Relaxed structures from a DFT study of NH3 adsorbed on Mo(321) precovered with 14.4 NH per nm²

They can include metastable forms and reference structures, such as a clean host or a free molecule. Learned potentials proposed many of the starting structures, and made any amorphous part.

A slab (H19Mo66N17), relaxed in rev-vdW-DF2 with the first 30 atoms held:
102
Lattice="9.9571 0 0 -1.9914 11.1768 0 0 0 25" pbc="T T F"
Mo 0 0 6
Mo 7.966 1.863 6
Mo 5.974 3.726 6
Mo 3.983 5.588 6
Mo 1.991 7.451 6
Mo 0 9.314 6
Mo 2.987 0.532 6.841
Mo 0.996 2.395 6.841
Mo 8.961 4.258 6.841
Mo 6.97 6.121 6.841
Mo 4.978 7.983 6.841
Mo 2.987 9.846 6.841
Mo 5.974 1.065 7.683
Mo 3.983 2.927 7.683
Mo 1.991 4.79 7.683
Mo 0 6.653 7.683
Mo 7.966 8.516 7.683
Mo 5.974 10.379 7.683
Mo 8.961 1.597 8.525
Mo 6.97 3.46 8.525
Mo 4.978 5.322 8.525
Mo 2.987 7.185 8.525
Mo 0.996 9.048 8.525
Mo -0.996 10.911 8.525
Mo 3.983 0.266 9.366
Mo 1.991 2.129 9.366
Mo 0 3.992 9.366
Mo 7.966 5.854 9.366
Mo 5.974 7.717 9.366
Mo 3.983 9.58 9.366
Mo 6.95 0.811 10.186
Mo 4.963 2.682 10.185
Mo 2.977 4.545 10.183
Mo 0.987 6.401 10.187
Mo -1.01 8.264 10.183
Mo 6.951 10.123 10.187
Mo -0.009 1.322 11.038
Mo 7.968 3.182 11.041
Mo 5.977 5.048 11.037
Mo 3.976 6.917 11.05
Mo -0.011 10.645 11.043
Mo 1.982 8.781 11.053
Mo 4.982 0.035 11.912
Mo 2.988 1.912 11.894
Mo 1.013 3.747 11.9
Mo -0.988 5.606 11.886
Mo 6.966 7.48 11.919
Mo 4.976 9.348 11.919
Mo 8.034 0.473 12.81
Mo 6.059 2.352 12.791
Mo 4.074 4.258 12.791
Mo 2.091 6.077 12.784
Mo 0.068 7.949 12.778
Mo 8.043 9.792 12.81
Mo 0.955 1.185 13.616
Mo 8.935 3.015 13.611
Mo 6.957 4.893 13.617
Mo 5.021 6.785 13.609
Mo 2.971 8.622 13.623
Mo 0.972 10.517 13.624
N 7.321 1.695 14.278
N 5.301 3.524 14.272
N 1.254 7.204 14.276
N -0.616 9.159 14.273
N 7.345 11.023 14.277
N 3.17 5.242 14.368
Mo -0.279 5.569 14.406
Mo 3.726 1.88 14.492
Mo 1.778 3.696 14.499
Mo 5.735 0.007 14.6
Mo 7.751 7.453 14.612
Mo 5.739 9.31 14.625
N 2.272 0.574 15.1
N 0.316 2.418 15.12
N 8.275 4.244 15.083
N 6.29 6.106 15.103
N 4.268 7.959 15.093
N 2.268 9.847 15.095
H 3.481 5.724 15.223
H 7.284 1.772 15.304
H 5.383 3.587 15.297
H 1.252 7.457 15.273
H -0.643 9.192 15.302
H 7.307 11.053 15.306
N 4.88 1.263 15.976
N -0.867 6.682 15.984
N 6.979 8.621 16.003
N 4.944 10.496 15.999
H 2.042 0.341 16.073
H 0.021 2.149 16.067
H 8.035 4.076 16.067
H 6.03 5.91 16.079
H 4.067 7.79 16.087
H 2.028 9.642 16.073
N 1.541 4.561 16.648
H 0.995 5.438 16.729
H 8.629 6.301 16.824
H 4.544 0.924 16.886
H 2.474 4.718 17.046
H 7.023 8.652 17.028
H 4.935 10.527 17.024
H 1.074 3.859 17.229

A slab (H19Mo66N17), relaxed in rev-vdW-DF2 with the first 30 atoms held:
102
Lattice="9.9571 0 0 -1.9914 11.1768 0 0 0 25" pbc="T T F"
Mo 0 0 6
Mo 7.966 1.863 6
Mo 5.974 3.726 6
Mo 3.983 5.588 6
Mo 1.991 7.451 6
Mo 0 9.314 6
Mo 2.987 0.532 6.841
Mo 0.996 2.395 6.841
Mo 8.961 4.258 6.841
Mo 6.97 6.121 6.841
Mo 4.978 7.983 6.841
Mo 2.987 9.846 6.841
Mo 5.974 1.065 7.683
Mo 3.983 2.927 7.683
Mo 1.991 4.79 7.683
Mo 0 6.653 7.683
Mo 7.966 8.516 7.683
Mo 5.974 10.379 7.683
Mo 8.961 1.597 8.525
Mo 6.97 3.46 8.525
Mo 4.978 5.322 8.525
Mo 2.987 7.185 8.525
Mo 0.996 9.048 8.525
Mo -0.996 10.911 8.525
Mo 3.983 0.266 9.366
Mo 1.991 2.129 9.366
Mo 0 3.992 9.366
Mo 7.966 5.854 9.366
Mo 5.974 7.717 9.366
Mo 3.983 9.58 9.366
Mo 6.951 0.809 10.19
Mo 4.96 2.679 10.191
Mo 2.974 4.537 10.188
Mo 0.983 6.405 10.176
Mo -1.007 8.268 10.177
Mo 6.953 10.131 10.185
Mo 7.957 3.191 11.046
Mo 5.975 5.046 11.039
Mo 3.979 6.911 11.036
Mo 1.989 8.775 11.045
Mo -0.006 10.651 11.046
Mo -0.008 1.332 11.051
Mo 4.975 0.037 11.915
Mo 2.985 1.901 11.925
Mo 1.015 3.76 11.917
Mo -0.98 5.601 11.875
Mo 6.972 7.485 11.896
Mo 4.972 9.342 11.915
Mo 8.046 0.499 12.794
Mo 6.051 2.348 12.81
Mo 4.056 4.218 12.818
Mo 2.086 6.089 12.791
Mo 0.06 7.946 12.769
Mo 8.054 9.823 12.778
Mo 0.972 1.208 13.645
Mo 8.941 3.035 13.623
Mo 6.956 4.941 13.63
Mo 4.964 6.748 13.602
Mo 2.988 8.62 13.604
Mo 0.985 10.477 13.618
N 7.339 1.709 14.274
N 5.369 3.588 14.276
N 3.237 5.335 14.329
N 1.194 7.161 14.298
N -0.718 9.078 14.282
N 7.286 10.975 14.28
Mo -0.284 5.598 14.4
Mo 7.714 7.488 14.501
Mo 5.738 9.291 14.475
Mo 3.75 1.845 14.613
Mo 1.775 3.738 14.604
Mo 3.753 11.155 14.603
N 2.274 0.511 15.095
N 0.281 2.418 15.138
N 8.265 4.281 15.09
N 6.276 6.179 15.116
N 4.294 7.97 15.078
N 2.282 9.81 15.092
H 7.303 1.745 15.302
H 5.322 3.612 15.305
H 3.518 5.648 15.268
H 1.307 7.527 15.251
H -0.588 9.225 15.292
H 7.247 11.092 15.302
N 4.974 1.142 15.988
N 2.998 3.024 16.013
N -1.011 6.818 15.965
N 5.056 10.428 15.957
H 2.056 0.302 16.076
H 0.011 2.135 16.09
H 8.026 4.094 16.072
H 6.016 5.946 16.082
H 4.077 7.829 16.072
H 2.054 9.625 16.077
N 1.155 4.899 16.578
H 0.549 5.748 16.652
H 8.39 6.335 16.688
H 4.841 10.211 16.937
H 4.978 1.164 17.013
H 2.852 2.825 17.011
H 2.08 5.11 16.972
H 0.733 4.17 17.162

A slab (H19Mo66N17), relaxed in rev-vdW-DF2 with the first 30 atoms held:
102
Lattice="9.9571 0 0 -1.9914 11.1768 0 0 0 25" pbc="T T F"
Mo 0 0 6
Mo 7.966 1.863 6
Mo 5.974 3.726 6
Mo 3.983 5.588 6
Mo 1.991 7.451 6
Mo 0 9.314 6
Mo 2.987 0.532 6.841
Mo 0.996 2.395 6.841
Mo 8.961 4.258 6.841
Mo 6.97 6.121 6.841
Mo 4.978 7.983 6.841
Mo 2.987 9.846 6.841
Mo 5.974 1.065 7.683
Mo 3.983 2.927 7.683
Mo 1.991 4.79 7.683
Mo 0 6.653 7.683
Mo 7.966 8.516 7.683
Mo 5.974 10.379 7.683
Mo 8.961 1.597 8.525
Mo 6.97 3.46 8.525
Mo 4.978 5.322 8.525
Mo 2.987 7.185 8.525
Mo 0.996 9.048 8.525
Mo -0.996 10.911 8.525
Mo 3.983 0.266 9.366
Mo 1.991 2.129 9.366
Mo 0 3.992 9.366
Mo 7.966 5.854 9.366
Mo 5.974 7.717 9.366
Mo 3.983 9.58 9.366
Mo 6.961 0.813 10.187
Mo 4.965 2.675 10.183
Mo 2.968 4.535 10.187
Mo 0.976 6.4 10.186
Mo -1.011 8.271 10.185
Mo 6.96 10.133 10.183
Mo -0.007 1.329 11.05
Mo 5.963 5.056 11.043
Mo 3.974 6.91 11.039
Mo 1.994 8.77 11.041
Mo 0.003 10.637 11.037
Mo 7.957 3.193 11.053
Mo 4.986 0.017 11.886
Mo 2.983 1.892 11.919
Mo 0.993 3.759 11.919
Mo -0.993 5.624 11.912
Mo 6.971 7.5 11.894
Mo 4.996 9.336 11.9
Mo 8.066 0.489 12.784
Mo 6.043 2.361 12.778
Mo 4.06 4.204 12.81
Mo 2.059 6.061 12.81
Mo 0.084 7.94 12.791
Mo 8.057 9.846 12.791
Mo 1.038 1.196 13.609
Mo 8.945 3.033 13.623
Mo 6.946 4.929 13.624
Mo 4.938 6.773 13.616
Mo 2.961 8.603 13.611
Mo 0.983 10.482 13.618
N 7.229 1.617 14.275
N 5.357 3.569 14.273
N 3.362 5.435 14.277
N 1.346 7.284 14.278
N -0.672 9.113 14.272
N 7.154 10.831 14.368
Mo 3.703 11.157 14.405
Mo 7.709 7.468 14.493
Mo 5.762 9.284 14.5
Mo 3.768 1.864 14.612
Mo 1.756 3.721 14.626
Mo -0.239 5.596 14.6
N 2.307 0.518 15.103
N 0.285 2.371 15.093
N 8.242 4.259 15.095
N 6.254 6.162 15.1
N 4.3 8.007 15.12
N 2.301 9.833 15.083
H 9.458 0.136 15.223
H 7.225 1.867 15.273
H 5.332 3.603 15.302
H 3.324 5.465 15.306
H 1.31 7.358 15.305
H -0.592 9.175 15.297
N 5.108 1.091 15.984
N 2.996 3.033 16.003
N 0.96 4.908 15.998
N -1.095 6.852 15.976
H 2.045 0.32 16.079
H 0.084 2.202 16.087
H 8.002 4.055 16.073
H 6.024 5.928 16.073
H 4.004 7.739 16.068
H 2.063 9.667 16.068
N 5.528 10.151 16.647
H 4.964 11.018 16.727
H 4.644 0.712 16.823
H 8.529 6.514 16.887
H 3.04 3.064 17.028
H 0.951 4.938 17.024
H 6.461 10.327 17.036
H 5.08 9.442 17.235

A slab (H19Mo66N17), relaxed in rev-vdW-DF2 with the first 30 atoms held:
102
Lattice="9.9571 0 0 -1.9914 11.1768 0 0 0 25" pbc="T T F"
Mo 0 0 6
Mo 7.966 1.863 6
Mo 5.974 3.726 6
Mo 3.983 5.588 6
Mo 1.991 7.451 6
Mo 0 9.314 6
Mo 2.987 0.532 6.841
Mo 0.996 2.395 6.841
Mo 8.961 4.258 6.841
Mo 6.97 6.121 6.841
Mo 4.978 7.983 6.841
Mo 2.987 9.846 6.841
Mo 5.974 1.065 7.683
Mo 3.983 2.927 7.683
Mo 1.991 4.79 7.683
Mo 0 6.653 7.683
Mo 7.966 8.516 7.683
Mo 5.974 10.379 7.683
Mo 8.961 1.597 8.525
Mo 6.97 3.46 8.525
Mo 4.978 5.322 8.525
Mo 2.987 7.185 8.525
Mo 0.996 9.048 8.525
Mo -0.996 10.911 8.525
Mo 3.983 0.266 9.366
Mo 1.991 2.129 9.366
Mo 0 3.992 9.366
Mo 7.966 5.854 9.366
Mo 5.974 7.717 9.366
Mo 3.983 9.58 9.366
Mo 6.953 0.81 10.188
Mo 4.96 2.679 10.189
Mo 2.973 4.537 10.188
Mo 0.982 6.406 10.18
Mo -1.006 8.267 10.178
Mo 6.954 10.13 10.181
Mo -0.007 1.331 11.05
Mo 7.958 3.191 11.044
Mo 5.973 5.046 11.037
Mo 3.979 6.91 11.034
Mo 1.988 8.772 11.044
Mo -0.006 10.649 11.046
Mo 4.974 0.035 11.913
Mo 2.985 1.9 11.922
Mo 1.012 3.758 11.922
Mo -0.978 5.608 11.875
Mo 6.973 7.484 11.897
Mo 4.975 9.343 11.909
Mo 8.045 0.502 12.788
Mo 6.051 2.348 12.806
Mo 4.049 4.215 12.817
Mo 2.086 6.093 12.79
Mo 0.059 7.956 12.787
Mo 8.048 9.814 12.773
Mo 0.973 1.201 13.643
Mo 8.943 3.033 13.623
Mo 6.956 4.936 13.619
Mo 4.959 6.743 13.602
Mo 2.999 8.624 13.602
Mo 1.001 10.48 13.613
N 7.334 1.706 14.273
N 5.369 3.586 14.269
N 3.233 5.332 14.33
N 1.202 7.153 14.314
N -0.774 9.056 14.312
N 7.282 10.972 14.273
Mo -0.261 5.613 14.394
Mo 7.723 7.473 14.518
Mo 5.739 9.284 14.465
Mo 3.752 1.845 14.612
Mo 1.771 3.732 14.614
Mo 3.765 11.16 14.6
N 2.277 0.507 15.093
N 0.275 2.407 15.135
N 8.268 4.293 15.071
N 6.273 6.162 15.102
N 4.297 7.966 15.078
N 2.292 9.814 15.091
H 1.427 7.539 15.242
H 7.305 1.76 15.3
H 5.334 3.618 15.297
H 3.519 5.638 15.27
H -0.575 9.421 15.254
H 7.235 11.089 15.295
N 4.982 1.149 15.984
N 2.998 3.02 16.009
N -1.025 6.786 15.985
N 5.065 10.423 15.952
H 2.072 0.319 16.082
H -0.005 2.127 16.084
H 8.05 4.191 16.069
H 6.073 5.953 16.087
H 4.089 7.829 16.075
H 2.069 9.64 16.08
H -0.389 7.514 16.352
N 1.077 4.819 16.6
H 0.256 5.464 16.709
H 4.835 10.188 16.925
H 5.004 1.182 17.009
H 2.938 2.891 17.027
H 1.908 5.294 16.968
H 0.909 3.998 17.19

A slab (H16Mo66N16), relaxed in rev-vdW-DF2 with the first 30 atoms held:
98
Lattice="9.9571 0 0 -1.9914 11.1768 0 0 0 25" pbc="T T F"
Mo 0 0 6
Mo 7.966 1.863 6
Mo 5.974 3.726 6
Mo 3.983 5.588 6
Mo 1.991 7.451 6
Mo 0 9.314 6
Mo 2.987 0.532 6.841
Mo 0.996 2.395 6.841
Mo 8.961 4.258 6.841
Mo 6.97 6.121 6.841
Mo 4.978 7.983 6.841
Mo 2.987 9.846 6.841
Mo 5.974 1.065 7.683
Mo 3.983 2.927 7.683
Mo 1.991 4.79 7.683
Mo 0 6.653 7.683
Mo 7.966 8.516 7.683
Mo 5.974 10.379 7.683
Mo 8.961 1.597 8.525
Mo 6.97 3.46 8.525
Mo 4.978 5.322 8.525
Mo 2.987 7.185 8.525
Mo 0.996 9.048 8.525
Mo -0.996 10.911 8.525
Mo 3.983 0.266 9.366
Mo 1.991 2.129 9.366
Mo 0 3.992 9.366
Mo 7.966 5.854 9.366
Mo 5.974 7.717 9.366
Mo 3.983 9.58 9.366
Mo 6.95 0.81 10.189
Mo 4.966 2.682 10.183
Mo 2.979 4.547 10.176
Mo 0.986 6.398 10.193
Mo -1.011 8.263 10.189
Mo 6.948 10.123 10.19
Mo -0.011 1.318 11.038
Mo 7.971 3.181 11.04
Mo 5.98 5.05 11.039
Mo 3.978 6.92 11.047
Mo -0.012 10.642 11.044
Mo 1.98 8.785 11.054
Mo 4.977 0.04 11.925
Mo 2.993 1.904 11.888
Mo 1.013 3.746 11.899
Mo -0.994 5.612 11.908
Mo 6.962 7.48 11.922
Mo 4.975 9.343 11.92
Mo 8.032 0.471 12.817
Mo 6.06 2.349 12.794
Mo 4.089 4.25 12.776
Mo 2.09 6.106 12.765
Mo 0.072 7.948 12.79
Mo 8.04 9.795 12.812
Mo 0.954 1.173 13.614
Mo 8.912 3.008 13.609
Mo 6.961 4.891 13.617
Mo 4.99 6.763 13.617
Mo 2.963 8.623 13.631
Mo 0.963 10.517 13.628
N 7.323 1.698 14.288
N 5.267 3.49 14.281
Mo 1.744 3.711 14.35
N 3.165 5.247 14.329
N 1.294 7.235 14.275
N -0.619 9.161 14.274
N 7.342 11.02 14.284
Mo 3.751 1.855 14.485
Mo -0.253 5.558 14.461
Mo 5.732 0.002 14.62
Mo 7.74 7.438 14.619
Mo 5.734 9.299 14.621
N 2.27 0.58 15.103
N 0.333 2.457 15.091
N 8.278 4.24 15.091
N 6.273 6.095 15.1
N 4.26 7.953 15.097
N 2.261 9.847 15.102
H 7.279 1.767 15.315
H 5.397 3.625 15.292
H 3.383 5.625 15.262
H 1.264 7.381 15.294
H -0.652 9.189 15.303
H 7.303 11.057 15.313
N 4.872 1.25 15.993
N -0.913 6.688 15.96
N 6.965 8.606 16.005
N 4.944 10.486 16.001
H 2.043 0.357 16.08
H 0.097 2.273 16.072
H 8.035 4.069 16.074
H 6.025 5.902 16.079
H 4.053 7.769 16.086
H 2.015 9.634 16.076
H 4.524 0.918 16.902
H 8.771 6.403 16.91
H 6.98 8.618 17.031
H 4.954 10.531 17.025
